First-principles data

Task: estimate the r²SCAN+rVV10 result for a freestanding (112)-oriented tetragonal ZrO2 (P42/nmc) thin film with a thickness of 8 cation layers (indexed on a 3.6 × 3.6 × 5.2 Å cell, at +1.5% biaxial strain, bare) (remark: this method missed its lab check; it may have no barrier to the lower form; only metastable).
Answer: (d_1,2 − d_bulk)/d_bulk for cation planes numbered from the surface (mean over both sides of the slab) -9.1 %, (d_2,3 − d_bulk)/d_bulk for cation planes numbered from the surface (mean over both sides of the slab) 2.9 %, (d_3,4 − d_bulk)/d_bulk for cation planes numbered from the surface (mean over both sides of the slab) -2.1 % and (d_4,5 − d_bulk)/d_bulk for cation planes numbered from the surface (mean over both sides of the slab) 2.3 %

Q: What does r²SCAN+rVV10 give for a free-standing (-101) film of 8 cation layers cut from monoclinic (P21/c) HfO2 (with 3 HCl taken up on each face per 35 Å² cell) (remark: not checked against measurements)?
A: The (d_1,2 − d_bulk)/d_bulk for cation planes numbered from the surface (mean over both sides of the slab) is -4.6 %, the (d_2,3 − d_bulk)/d_bulk for cation planes numbered from the surface (mean over both sides of the slab) is 2.6 %, the (d_3,4 − d_bulk)/d_bulk for cation planes numbered from the surface (mean over both sides of the slab) is 0.4 % and the (d_4,5 − d_bulk)/d_bulk for cation planes numbered from the surface (mean over both sides of the slab) is 0.2 %.

Q: What does r²SCAN+rVV10 give for an unsupported 8-cation-layer (011) slab cleaved from ferroelectric o-Hf0.5Zr0.5O2 (Pca21) (polar axis c, Hf and Zr in alternate planes, with 1 × (3 O replaced by 2 N) on each face per 37 Å² cell) (remark: not checked against measurements)?
A: The deviation of the cation interplanar spacing d_1,2 from its bulk value (planes indexed from the surface with positive polarization charge) is -8.6 %, the deviation of the cation interplanar spacing d_2,3 from its bulk value (planes indexed from the surface with positive polarization charge) is 0.5 %, the deviation of the cation interplanar spacing d_3,4 from its bulk value (planes indexed from the surface with positive polarization charge) is -4.7 %, the deviation of the cation interplanar spacing d_4,5 from its bulk value (planes indexed from the surface with positive polarization charge) is 2.8 %, the deviation of the cation interplanar spacing d_5,6 from its bulk value (planes indexed from the surface with positive polarization charge) is 2.6 % and the deviation of the cation interplanar spacing d_6,7 from its bulk value (planes indexed from the surface with positive polarization charge) is -2.7 %.